First-principles data

DFT (r2SCAN) run on Ba2LaNbO6 (barium lanthanum niobium oxide) (Fm-3m, No. 225) finished: shear modulus = 46 GPa, Young's modulus = 124 GPa
DFT (r2SCAN) run on GdAuGe (gadolinium gold germanide) (P6_3mc, No. 186) finished: shear modulus = 47 GPa, Young's modulus = 120 GPa
DFT (r2SCAN) run on ZrOsB (zirconium osmium boride) (Pnma, No. 62), spin polarization neglected finished: shear modulus = 97 GPa, Young's modulus = 254 GPa
DFT (r2SCAN) run on MgZrS2 (magnesium zirconium sulfide) (P3m1, No. 156) finished: shear modulus = 72 GPa, Young's modulus = 178 GPa
DFT (r2SCAN) run on EuMg2Sb2 (europium magnesium antimonide) (P-3m1, No. 164) finished: shear modulus = 30 GPa, Young's modulus = 73 GPa
DFT (r2SCAN) run on RbZn4As3 (R-3m) finished: shear modulus = 29.1 GPa, Young's modulus = 73 GPa
DFT (r2SCAN) run on WRuB (tungsten ruthenium boride) (Cmcm, No. 63) finished: shear modulus = 157 GPa, Young's modulus = 403 GPa
DFT (r2SCAN) run on K2Sr2Mo3O12 (potassium strontium molybdenum oxide) (P1, No. 1) finished: shear modulus = 13.7 GPa, Young's modulus = 35 GPa
DFT (r2SCAN) run on Pd-Au-Sn compound PdAuSn8 (C222, No. 21) finished: shear modulus = 24 GPa, Young's modulus = 64 GPa
DFT (r2SCAN) run on Y-Ni-Be compound YNi2Be3 (P6/mmm, No. 191) finished: shear modulus = 63 GPa, Young's modulus = 164 GPa
r2SCAN+rVV10 run on RbCaBi (P4/nmm) finished: shear modulus = 9.5 GPa, Young's modulus = 24.4 GPa
r2SCAN+rVV10 run on KHoBeF6 (potassium holmium beryllium fluoride) (P2_1/m, No. 11) finished: shear modulus = 32 GPa, Young's modulus = 81 GPa
DFT (PBE) run on LaV2B6 (lanthanum vanadium boride) (Immm, No. 71) finished: shear modulus = 176 GPa, Young's modulus = 414 GPa
DFT (r2SCAN) run on Li3NO4 (Pmn21) finished: shear modulus = 44.5 GPa, Young's modulus = 113 GPa
DFT (PBE) run on rhenium(V) oxide (C2/c, No. 15) finished: shear modulus = 103 GPa, Young's modulus = 256 GPa
DFT (r2SCAN) run on GdScRu6C2 (Fm-3m) finished: shear modulus = 140 GPa, Young's modulus = 351 GPa
DFT (r2SCAN) run on EuReB4 (europium rhenium boride) (Cmmm, No. 65) finished: shear modulus = 191 GPa, Young's modulus = 438 GPa
r2SCAN+U run on NiCoAl2O6 (nickel cobalt aluminum oxide) (R3, No. 146) finished: shear modulus = 129 GPa, Young's modulus = 326 GPa
DFT (r2SCAN) run on CaGdB8 (Cmmm) finished: shear modulus = 140 GPa, Young's modulus = 327 GPa
DFT (r2SCAN) run on MgBeSi (magnesium beryllium silicide) (P4/nmm, No. 129) finished: shear modulus = 40 GPa, Young's modulus = 104 GPa
DFT (r2SCAN) run on NaB2F7 (Pc, No. 7) finished: shear modulus = 5 GPa, Young's modulus = 13 GPa
DFT (r2SCAN) run on L12 Ni3Ga finished: shear modulus = 91 GPa, Young's modulus = 237 GPa
r2SCAN+rVV10 run on RbAlGe2O6 (P-31m, No. 162) finished: shear modulus = 39 GPa, Young's modulus = 100 GPa
DFT (r2SCAN) run on BiNbSiO6 (P312, No. 149) finished: shear modulus = 64.7 GPa, Young's modulus = 172 GPa